Simulation summary

With MACE-MPA-0 (machine-learned potential), we obtain for HfVMo2N2 in Amm2, no. 38 an energy of formation of -0.7 eV/atom.
With PET-OMAD-S (machine-learned potential), we obtain for ordered Mg0.5Hg0.5Se in I-42d, no. 122 an energy of formation of -0.7 eV/atom.
With DFT (PBEsol), we obtain for V5Co in Cmmm, no. 65 an energy of formation of -0.1 eV/atom.
With DFT-LDA, we obtain for full-Heusler ZrRu2Sn an energy of formation of -0.6 eV/atom.
With HSE06 hybrid DFT, we obtain for TaCuAl in Imma, no. 74 an energy of formation of -0.3 eV/atom.
Calculations on PbSn2ZnS4 in P2/m, no. 10 with PET-OMAD-S (machine-learned potential) yield an energy of formation of -0.4 eV/atom.
Calculations on PSe2 in R-3m, no. 166 with r2SCAN meta-GGA (remark: doubtful: it includes the strain energy of another functional's geometry) yield an energy of formation of 0.0 eV/atom.
With DFT (PBEsol), we obtain for CuZnS2O8 in C2/m an energy of formation of -1.3 eV/atom.
Calculations on Y3Ru2Au in P4/mmm, no. 123 with DFT-LDA (remark: doubtful: it includes the strain energy of another functional's geometry) yield an energy of formation of -0.5 eV/atom.
Calculations on Fe5Ni6Ge in C2/m, no. 12 with r2SCAN+rVV10 (remark: doubtful: it includes the strain energy of another functional's geometry) yield an energy of formation of -0.1 eV/atom.
Calculations on TiFe6Ge6 in Immm, no. 71 with r2SCAN meta-GGA yield an energy of formation of -0.1 eV/atom.
With DFT (PBEsol), we obtain for YNiIn in C2/m, no. 12 an energy of formation of -0.5 eV/atom.